First-principles data

Y2Mn2Ga2C (space group C2/m) was studied in BEEF-vdW (remark: doubtful: the result may owe much to the strain of another method's geometry), where its total magnetic moment per atom equals 0.55 Bohr magnetons per atom.
NiGeO3 (space group R-3) (R-3 order with 62% unlike pairs) was studied in DFT (PBEsol) (remark: not the ground state), where its total magnetic moment per atom equals 0.40 Bohr magnetons per atom.
Ti<sub>2</sub>CrIr<sub>2</sub>CuGa<sub>2</sub> (space group P-4m2) (P-4m2-ordered, unlike-pair fraction 100%) was studied in BEEF-vdW, where its total magnetic moment per atom equals 0.19 Bohr magnetons per atom.
Within HISS, Co<sub>2</sub>Ga<sub>2</sub>Se<sub>5</sub> (space group P-3m1) (at 1.5 GPa) is found to have a total magnetic moment per atom of 0.22 Bohr magnetons per atom.
Within r2SCAN+rVV10, Ag<sub>2</sub>CoSnS<sub>4</sub> (space group I-4) ((001) biaxial strain, ε = +1%) is found to have a total magnetic moment per atom of 0.00 Bohr magnetons per atom.
Fe<sub>7</sub>Co (space group R-3m) was studied in DFT (r2SCAN), where its total magnetic moment per atom equals 2.53 Bohr magnetons per atom.
Within DFT (r2SCAN), MnFe<sub>2</sub>CoNi (space group Fmm2) (+2% [010] uniaxial strain, lateral dimensions fixed) is found to have a total magnetic moment per atom of 2.12 Bohr magnetons per atom.
Hf<sub>3</sub>VS<sub>2</sub>Se<sub>6</sub> (space group P3m1) was studied in MGGAC, where its total magnetic moment per atom equals 0.09 Bohr magnetons per atom.
Within TM, Fe2ZnSi (space group P4/mmm) (+4.5% uniaxial strain along [001], other dimensions held) is found to have a total magnetic moment per atom of 0.36 Bohr magnetons per atom.
Within DFT (PBEsol), Co<sub>2</sub>Ni<sub>3</sub> (space group I4/mmm) (fixed Rh<sub>2</sub>Ni<sub>3</sub> cell) (remark: doubtful) is found to have a total magnetic moment per atom of 1.11 Bohr magnetons per atom.
Within DFT (r2SCAN), ferberite (FeWO4) (space group P2/c) is found to have a total magnetic moment per atom of 0.67 Bohr magnetons per atom.
Within PBEsol+U, CsKMnCl4Br2 (space group I-4m2) is found to have a total magnetic moment per atom of 0.33 Bohr magnetons per atom.
Within BLYP, LaIrCoO<sub>6</sub> (space group P312) (at 8 GPa) is found to have a total magnetic moment per atom of 0.27 Bohr magnetons per atom.
Within DFT-LDA, NiGaF6 (space group R-3) (spins ferromagnetic) is found to have a total magnetic moment per atom of 0.12 Bohr magnetons per atom.
Within PBEsol0, FeGaI<sub>6</sub> (space group Cm) (at 1 GPa) is found to have a total magnetic moment per atom of 0.62 Bohr magnetons per atom.
Mn2AlB2 MAB phase (space group Cmmm) (+1.2% biaxial strain in the (100) plane) was studied in DFT (r2SCAN), where its total magnetic moment per atom equals 0.19 Bohr magnetons per atom.
Gd<sub>2</sub>CN<sub>2</sub>O<sub>2</sub> (space group P-3m1) was studied in TASK, where its total magnetic moment per atom equals 2.00 Bohr magnetons per atom.
Within DFT (PBEsol), MnCr<sub>2</sub>SnSe<sub>6</sub> (space group R3) (fixed MnCr<sub>2</sub>GeSe<sub>6</sub> cell) is found to have a total magnetic moment per atom of 0.90 Bohr magnetons per atom.
Within hybrid DFT (HSE06), Co2Pt2Ni3 (space group C2/m) (+2.4% uniaxial strain along [010], other dimensions held) (remark: doubtful: it relaxed to a cell whose proportions differ from the given one's by over 8%) is found to have a total magnetic moment per atom of 1.08 Bohr magnetons per atom.
Within MS-B86bl, CmSe<sub>2</sub> (space group P4/nmm) is found to have a total magnetic moment per atom of 2.31 Bohr magnetons per atom.
Within DFT (r2SCAN), Fe<sub>5</sub>Pt<sub>4</sub>Ni (space group Pmmm) is found to have a total magnetic moment per atom of 1.75 Bohr magnetons per atom.
Y<sub>2</sub>Ni<sub>3</sub>MnGe<sub>4</sub> (space group P-4m2) ((001) in-plane biaxial strain of -2.4%, no out-of-plane cell relaxation) was studied in DFT (PBEsol), where its total magnetic moment per atom equals 0.19 Bohr magnetons per atom.
Sc<sub>5</sub>MnPd<sub>4</sub> (space group P4/mmm) (ferromagnetic (100) planes stacked antiferromagnetically) was studied in MS0, where its total magnetic moment per atom equals 0.00 Bohr magnetons per atom.
Within DFT-LDA, TaMnNiRh (space group I-4m2) is found to have a total magnetic moment per atom of 0.00 Bohr magnetons per atom.